First-principles data

* Li14Mn2O9 (P-3): SCAN+rVV10 largest spin moment on one atom 4.285 μB